crystal & space group & case & functional & frequency ω at which the normalized cumulative κ_L reaches 50% [1/cm] & frequency ω at which the normalized cumulative κ_L reaches 90% [1/cm] \\
\hline
Y2ZnO4 & C2/m & at 300 K & r2SCAN & 97 & 335 \\